First-principles data

According to RPBE, palladium cluster containing 6 atoms, supported on copper(100) (lowest form found, unreacted with the surface) (remark: the same calculation in r2SCAN+rVV10 missed its lab check; a larger cell may hold a lower, longer shape) has an Eb = [n E_adatom/slab − E_cluster/slab − (n − 1) E_slab]/n of 0.19 eV, an average binding energy per atom of the supported cluster, free-atom reference (positive = bound) of 3.06 eV, a fragmentation energy into adsorbed clusters of 4 and 2 atoms of 0.40 eV and a fragmentation energy into adsorbed clusters of 3 and 3 atoms of 0.39 eV.
According to HSE06 on r2SCAN geometries, an O atom (bonded to 2 In, 1 Ga and 1 Zn; 2.96 Å from the defect) at interstitial H (charge -1; as H on metal; nearest metals Zn at 1.7 Å, Zn at 1.7 Å, Zn at 2.4 Å, Zn at 3.1 Å and In at 3.1 Å) in amorphous indium gallium zinc oxide with an atomic ratio of In:Ga:Zn = 1:3:2 (remark: such values missed their lab check; a learned potential made the glass; usually not the lowest form at this charge) has a ¹⁷O quadrupolar coupling constant C_Q of -2.27 MHz.
According to r2SCAN+rVV10 with PBEsol's Born charges and ε∞, perovskite SrTiO3 with 1 Ba for Sr in 4 formula units ((001) film at -2% biaxial strain, space group Cmm2, pseudocubic axes a ≤ b, single domain at 0 K and fixed strain) (remark: this method missed its lab check; a very soft mode makes the permittivity uncertain normal to the film; for one orientation of the dopants; the cell is polar, so this may be a frozen ferroelectric's response; its symmetry isn't settled; omits the quantum motion that keeps real SrTiO3 non-polar) has a Tr(ε_static)/3 of 79.8, a lower bound on the static permittivity normal to the film of 37.0, a total (electronic + ionic) dielectric constant along a of 96.5, a static dielectric constant along b of 101 and a lower bound on the static permittivity along c of 37.0.
At the scalar-relativistic r2SCAN level, a free pair of neutral lanthanum atoms (lowest electronic state found, spin-unrestricted) shows a number of spin-up minus spin-down electrons with the atoms 0.8 Å apart of 2, a number of spin-up minus spin-down electrons with the atoms 0.9 Å apart of 2, a number of spin-up minus spin-down electrons with the atoms 1 Å apart of 2, a number of spin-up minus spin-down electrons with the atoms 1.1 Å apart of 2, a number of spin-up minus spin-down electrons with the atoms 1.2 Å apart of 0.00 and a number of spin-up minus spin-down electrons with the atoms 1.4 Å apart of 4.
According to LDA, layered hexagonal (held flat) Al0.75Sc0.25N with compensating vacancies on 4.17% of the cation sites and compensating vacancies on 4.17% of the N sites (stress-free, one quasi-random Al34Sc12N46 cell) has a lattice constant a of 3.374 angstrom and a c lattice parameter of 4.224 angstrom.
According to r2SCAN on r2SCAN+rVV10 geometries, the reaction Si-H + HF → Si-F + H2 of one molecule with one Si-H bond in SiN:H (Si-rich, amorphous, H content 13 at.%, model Si52N56H16) (at one 1.48 Å bond picked as typical, with the attacked Si bonded to 1 H, 2 N and 1 Si, and the leaving H to 1 Si) (remark: the same calculation in r2SCAN+rVV10 missed its lab check on reaction energies; the glass is a bond-switching model) has a ΔE_rxn (vs. free molecule + empty glass, by-product removed to the gas phase, negative = favourable) of -1.30 eV.
According to ωB97M-V//PBE0-D3(BJ), the gas-phase reaction Hf(MeCp)2Me(OMe) → Hf(MeCp)2(OMe) + Me (remark: not checked against measurements) has a bond dissociation enthalpy at 298 K of 280.3 kJ/mol, a ΔG_rxn at 298 K and 1 bar of 230 kJ/mol, a ΔG_rxn at 500 K and 1 bar of 196 kJ/mol and a ΔG_rxn at 700 K and 1 bar of 163 kJ/mol.
According to LAK ΔSCF on r2SCAN geometries, an O atom (neighbours Ga at 1.86 Å (which has 4 O), In at 2.12 Å (5 O), In at 2.37 Å (6 O); 2.2 Å from the defect) at an O vacancy (charge +2; the missing O was bonded to 2 In and 1 Ga; nearest metals Ga at 1.9 Å, In at 2.2 Å, In at 2.2 Å, In at 3.4 Å and In at 3.8 Å) in amorphous indium gallium zinc oxide with an atomic ratio of In:Ga:Zn = 3:1:1 (remark: not checked against measurements; a learned potential made the glass; includes a lasting rearrangement of the glass; without the cell's charged background, about 0.2 eV higher per unit of positive charge) has an O 1s core-level shift (CLS) from the mean O binding energy in the pristine film of 0.14 eV.
According to r2SCAN ΔSCF on r2SCAN+rVV10 geometries, a C atom (in C10H14IrO4; bonded to O and 2 C; C-O 1.25 Å, C-C 1.42 to 1.51 Å; one of 2 alike) of the adsorbed product of the step O-H* + Ir(acac)3 → O-Ir(acac)2* + Hacac on hydroxylated α-Al2O3(0001), with 15.3 bridging OH per nm² (coverage 0.73 per nm²) (remark: not checked against measurements; the product may have lower forms) has a core-level C 1s binding-energy shift (relative to C bonded to O and 2 C in gaseous Ir(acac)3) of -1.04 eV, an initial-state part of the C 1s shift (relative to C bonded to O and 2 C in gaseous Ir(acac)3) of -0.55 eV and a final-state (screening) part of the C 1s shift (relative to C bonded to O and 2 C in gaseous Ir(acac)3) of -0.49 eV.
According to r2SCAN + T-matrix and Boltzmann transport, interstitial O (O_i) in wurtzite GaN (neutral, 1e20 defects/cm³) (remark: this method missed its lab check; rough, as an atom is too loosely held to be harmonic) has a lattice thermal conductivity perpendicular to the c axis at 300 K of 102 W/(m·K) and a lattice contribution to the thermal conductivity in the c direction at 300 K of 90.6 W/(m·K).
According to RPA+rSE@PBEsol//r2SCAN+rVV10, MoF6 on fluorinated m-HfO2(001) (7.6 bridging F/nm²) (coverage 0.95 per nm², intact) (remark: not checked against measurements; partly dissociated, with a bond stretched by over 18%; one of several forms of this termination; the surface is metastable, as it has a lower form; at best metastable, as a reacted form is lower in r2SCAN+rVV10) has an E_ads (negative for stable adsorption) of -1.49 eV.
At the HSE06 on r2SCAN geometries level, the O atom (of those within 4 Å) whose 1s level changes most at an O vacancy (charge 0) in amorphous indium gallium zinc oxide with an atomic ratio of In:Ga:Zn = 5:1:3 (remark: such values missed their lab check; a learned potential made the glass; some sites may ionize in a larger cell; some sites aren't minima in HSE06) shows an absolute value of C_Q(¹⁷O), averaged over 15 sites of 4.13 MHz, a smallest absolute ¹⁷O quadrupole coupling constant C_Q among 15 sites of 1.91 MHz, a ¹⁷O C_Q magnitude (max of 15 sites) of 6.55 MHz and a standard deviation (1σ) of the magnitude of the ¹⁷O quadrupolar coupling constant C_Q over 15 sites of 1.24 MHz.
At the r2SCAN ΔSCF on r2SCAN+rVV10 geometries level, a C atom (bonded to H and 2 C, and to Si of the surface) of intact adsorbed Pt(MeCp)Me3 on clean Si(100)-p(2×2) with buckled dimers (coverage 0.85 per nm²) (remark: not checked against measurements; partly dissociated, with a bond stretched by over 18%; at best metastable, as a reacted form is lower) shows a core-level C 1s binding-energy shift (relative to C bonded to H, 2 C and Pt in gaseous Pt(MeCp)Me3, 1.41, 1.43 and 2.33 Å from its heavy neighbours) of -0.68 eV, an initial-state part of the C 1s shift (relative to C bonded to H, 2 C and Pt in gaseous Pt(MeCp)Me3, 1.41, 1.43 and 2.33 Å from its heavy neighbours) of 0.78 eV and a final-state (screening) part of the C 1s shift (relative to C bonded to H, 2 C and Pt in gaseous Pt(MeCp)Me3, 1.41, 1.43 and 2.33 Å from its heavy neighbours) of -1.46 eV.
According to PBEsol, the Si vacancy on Mo/Si-terminated A15 Mo3Si(100) (ideal cut, lowest-energy termination) (remark: not checked against measurements) has an E_f,eff (300 °C, stoichiometric bulk reference) of 2.94 eV.
At the r2SCAN level, polar orthorhombic (Pca21) ZrO2 with Y on 3.12% of the cation sites and Nb on 3.12% of the cation sites (stress-free, one quasi-random Zr30YNbO64 cell, uniform polarization reversal through the tetragonal structure) (remark: not checked against measurements) shows a polarization reversal barrier of 35.4 meV per formula unit, a ΔE(reversed − initial), same dopant site occupancy of -1.9 meV per formula unit and a spontaneous polarization Ps (half the switched charge along c) of 51.2 μC cm⁻².
According to DD-r2SCAN, a Re-on-Si substitution (Re_Si) in zinc blende GeSi (an ordered alloy, net spin 1 μB at charge 0 and 0 μB at charge -1) (remark: from an extrapolated curve; such barriers missed their lab check, and real ones can be far lower) has an Eb,p (classical, CC diagram, q = -1 before capture) of 0.97 eV.
At the r2SCAN-D4//ωB97X-D3(BJ) level, the gas-phase dissociative ionization e⁻ + BMe2Et → BMe2⁺ + C2H5 + 2 e⁻ (remark: not checked against measurements) shows a thermodynamic threshold energy at 0 K of 9.99 eV.
According to r2SCAN, Pt (Fm-3m) (in shear on (001) along [100], other stresses relaxed) (remark: a lower, probably false magnetic state was set aside) has a d_min(Pt–Pt) at peak stress (neighbor pairs of the unstrained lattice) of 2.74 angstrom and a longest Pt–Pt bond length at peak stress (bonds as defined in the unstrained crystal) of 2.88 angstrom.
At the LAK with a full core hole on r2SCAN geometries level, the mean spectrum of 8 random O atoms in amorphous Ga2O3 (defect-free, quenched sample 2, 1 eV broadening, energy scale calibrated to ZnO's measured peak) (remark: not checked against measurements; a learned potential made the glass) shows an O K-edge absorption intensity at the top of peak 1 of 2 (as a cross section) of 1.18 Mb and an absolute height of the 2nd of 2 peaks in the oxygen K-edge absorption spectrum of 0.78 Mb.
At the ωB97M-V//r2SCAN+rVV10 level, the reaction Ru(tmm)(CO)3 → Ru(tmm)(CO)2* + CO (Ru(tmm)(CO)3 = tricarbonyl(trimethylenemethane)ruthenium) at a full inhibitor layer of aniline (bound by aniline → C6H6N* + H*; 1.4 per nm²) on dried amorphous SiO2, with strained, exposed Si and 1.4 free OH per nm² (1.45 nm² cell) (remark: not checked against measurements; one patch of a glass that a learned potential made; the slab has a lower form) shows a reaction energy from the separated reactants to the adsorbed products of 0.35 eV and a reaction energy from the separated reactants to the separated products of 0.53 eV.
At the ωB97M-V/SMD//B3LYP-D4 level, the aqueous-phase reaction of H3PO4 with the cyclic silicon nitride cluster Si(OH)2NH(SiH2NH)2 that breaks the Si–N bond of Si(OH)2-NH (3 further explicit waters, etchant at 1 mol/L, associative path) (remark: this method missed its lab check) shows a ΔG(TS3, Si–N cleavage) vs. separated reactants at 25 °C of 21.1 kJ/mol and a ΔG(separated reactants → product complex) at 25 °C of -46.4 kJ/mol.
According to RPBE, Cu_6 cluster on the clean Ta-terminated θ-TaN(0001) surface (unreacted with the surface) (remark: the same calculation in r2SCAN+rVV10 missed its lab check; a larger cell may hold a lower, longer shape) has an energy of the heaped or upright form less the flat-lying form of 1.12 eV.
According to r2SCAN, an O atom (bonded to 2 In, 1 Ga and 1 Zn; 2.68 Å from the defect) at interstitial H (charge -1; as H on metal; nearest metals Zn at 1.8 Å, In at 1.9 Å, Zn at 2.5 Å, In at 2.7 Å and Ga at 3.3 Å) in amorphous In-Ga-Zn oxide (In:Ga:Zn = 3:1:2) (remark: such values missed their lab check; a learned potential made the glass; usually not the lowest form at this charge; includes a lasting rearrangement of the glass) has a ¹⁷O quadrupolar coupling constant C_Q of -2.81 MHz and an asymmetry parameter of the nuclear quadrupole interaction of 0.77.
At the HSE06 level, H on O's site in tetragonal PbTiO3 (P4mm) (on the 1b site with 1 Ti neighbours at a mean 1.76 Å) shows a closest hydrogen–titanium distance, charge state +1 of 1.81 angstrom, an off-center distance of the H dopant, charge state +1 of 0.22 angstrom, a closest hydrogen–titanium distance, charge state 0 of 1.90 angstrom and an off-center distance of the H dopant, charge state 0 of 0.03 angstrom.
According to r2SCAN, Al on Si's site next to a vacancy of C in 4H-SiC (P63mc) (4H polytype, charge +1, on the C site with 4 Si at 1.89 Å and the Si site with 4 C at 1.88 to 1.89 Å, atom: C with 3 Si at 1.84 to 1.88 Å and 1 Al at 1.93 Å, 1.9 Å from the defect) (remark: the vacancy's electrons may be shared out unevenly) has a net Bader charge on C in the ground state of -2.78 e and a change in C Bader charge relative to the perfect crystal of -0.05 e.
According to ωB97M-V//ωB97X-D3(BJ), gaseous Ta(NMe2) (name: (dimethylamido)tantalum) (remark: a ground state's spin is unsure; not a one-electron transition, so may not be a spectrum's first strong band) has an energy change of the cation on relaxation from the neutral geometry of -0.13 eV.
According to r2SCAN on r2SCAN+rVV10 geometries, an N atom (bonded to 2 C and Ta; N-C 1.45 to 1.46 Å, N-Ta 1.98 Å) of intact adsorbed Ta(NMe2)5 on bare CoSi2(111), ending in a Si-Co-Si trilayer (coverage 0.91 per nm²) (remark: at best metastable, as a reacted form is lower) has a N Bader charge (ground state) of -1.25 e.
At the DD-RSH-CAM level, interstitial W (W_i) in zinc blende BN (remark: a lower state may be missing; not converged with the cell's size; spin-orbit coupling matters here, and is left out; less sure for a partly filled d or f shell; this method missed its lab check) shows a (0/2-) level relative to the valence band maximum of 5.93 eV and a (0/2-) level's depth below the conduction band minimum of 0.61 eV.
According to harmonic transition-state theory on RPBE//rev-vdW-DF2, the reaction RuCl4* + AlH3* → AlH3Cl* + RuCl3* on the Al-terminated RuAl(100) surface (remark: a bond is so stretched that an adsorbate may be little more than its pieces) has a log10 of the reverse rate constant in s⁻¹ at 300 °C, per site at unit coverages of -0.8.
At the rev-vdW-DF2 level, Si-terminated HfSi(210) (lattice constants b < c < a) with adsorbed HfF shows a net Bader charge of the adsorbate of 0.46 e, an adsorption-induced work function change at a coverage of one adsorbate per 1.07 nm² of 0.39 eV and a top harmonic vibrational frequency of the adsorbed species of 601 cm^-1.
According to optB88-vdW//r2SCAN+rVV10, the reaction [C4H10O3Si]H* + Ru(EtCp)2 → [C4H10O3Si]Ru(EtCp)* + EtCpH (Ru(EtCp)2 = bis(ethylcyclopentadienyl)ruthenium) at a full inhibitor layer of butyltrihydroxysilane (bound by Si(nBu)(OH)3 + NH2* → SiC4H11O3* + NH3; 3.4 per nm²), less one molecule per cell, on amorphous Si3N4 with 4.3 NH2 and 4.3 NH per nm² (1.16 nm² cell) (remark: not checked against measurements; its edge-sharing tetrahedra may be unusually reactive; one patch of a glass that a learned potential made; the reference layer relaxed to a lower form; the slab has a lower form) has an energy of the transition state with respect to the separated reactants of 0.58 eV, an energy barrier with respect to the adsorbed state of 2.20 eV, a reaction energy from the separated reactants to the adsorbed products of -0.43 eV and a reaction energy from the separated reactants to the separated products of 1.56 eV.
According to scalar-relativistic PBE0, an isolated pair of neutral Fe and Hf atoms (lowest electronic state found, head-on collision, by centre-of-mass energy) (remark: not checked against measurements; lacks spin-orbit coupling, which matters here) has a minimum interatomic separation R_min in a collision at 1 eV of 1.628 angstrom, a minimum interatomic separation R_min in a collision at 3 eV of 1.543 angstrom, a minimum interatomic separation R_min in a collision at 10 eV of 1.406 angstrom, a minimum interatomic separation R_min in a collision at 30 eV of 1.242 angstrom and a minimum interatomic separation R_min in a collision at 100 eV of 1.031 angstrom.